Simulation summary

Crystal; Space group; System; Theory; Ratio of the best axis's peak power factor with holes at 900 K by AMSET to the worst axis's at that doping; Peak figure of merit with holes at 900 K for an assumed lattice; Holes' deformation potential [eV]; Electronic permittivity, as AMSET was given it
Na3TeF; Pm-3m; temperature: 900, carriers: holes, doping: 19; DFT (r2SCAN); 1.0; 0.81; 2.7; 3.7